DFT results

GaSnO(BO3) (Pnma), at 300 K
functional: r2SCAN
frequency below which phonons contribute 50% of κ_L in 100 nm grains: 66 cm-1
frequency below which phonons contribute 90% of κ_L in 100 nm grains: 246 cm-1

BaCaSc2F10 (I4/mmm)
functional: r2SCAN
root-mean-square displacement of fluorine along the c axis at 298 K: 0.101 Å
root mean square atomic displacement (F, ⊥ c, 298 K): 0.101 Å